First-principles data

When the reaction SiH2CH3* + H* → SiH2* + CH4(g) (elimination from an adsorbed fragment; the group's CH3 leaves with the other site's H) at two neighbouring atoms of a step's edge (Si-SiH2CH3 and Si-H) on otherwise H-covered Si(001)-2×1 with unrebonded SB steps (4.73 nm² cell) is calculated with transition-state theory on rev-vdW-DF2//r2SCAN+rVV10 (remark: not checked against measurements), the log10 of the rate constant in s⁻¹ at 400 °C is -7.7, the log10 of the rate constant in s⁻¹ at 600 °C is -3.1, the log10 of the rate constant in s⁻¹ at 800 °C is -0.1 and the log10 of the rate constant in s⁻¹ at 1000 °C is 1.9.

We ran transition-state theory on HSE06-D3(BJ)//r2SCAN+rVV10 with a CCSD(T) cluster correction on the reaction SiH2Cl2(g) → SiH2Cl* + Cl* (dissociative adsorption; SiH2Cl goes to the Ge atom and Cl to the Si atom) at two bonded surface atoms (bare Si and bare Ge) on Si(110) surface with its remaining dangling bonds terminated by H (1.25 nm² cell) (remark: r2SCAN+rVV10 missed its lab check on barriers) and found that its log10(k/s⁻¹) from the adsorbed state at 800 °C is 10.4 and its log10(k/s⁻¹) from the adsorbed state at 1000 °C is 10.6.

We ran transition-state theory on r2SCAN+rVV10 on the etch step (*O)3Si(OH) + H2O(g) + H2O(g) → (*O)2Si(OH)2 + *OH + H2O(g) (H2O breaking the Si-O back bond, with a second H2O as the proton's relay) on SiO<sub>2</sub> (amorphous, OH surface density 4.1/nm²) (at the Si that starts bonded to O at 1.60, O at 1.63, O at 1.64 and O at 1.64 Å, whose 1.64 Å bond breaks, 1.45 nm² cell) (remark: this method missed its lab check on barriers; a higher saddle may lie on the way; one patch of a glass that a learned potential made; one site of one small amorphous model; the surface is metastable, as it has a lower form) and found that its log10(k/s⁻¹) for barrier crossing from the adsorbed state at 25 °C is -11.8, its log10(k/s⁻¹) for barrier crossing from the adsorbed state at 250 °C is -2.0 and its log10(k/s⁻¹) for barrier crossing from the adsorbed state at 600 °C is 3.2.

When the reaction 2 N (adatoms) → N2(g) (desorption of a group V dimer) at two adatoms in neighbouring hollows (bare N and bare N) on clean GaN(0001) with N adatoms (not counting the cost of moving one adatom there from the 2×2 pattern, 1.05 nm² cell) is calculated with transition-state theory on HSE06-D3(BJ)//r2SCAN+rVV10 (remark: not checked against measurements; a spin crossing wasn't calculated; its electronic state is in doubt), the log10 of the rate constant in s⁻¹ at 700 °C is -1.0, the log10 of the rate constant in s⁻¹ at 900 °C is 1.5 and the log10 of the rate constant in s⁻¹ at 1100 °C is 3.3.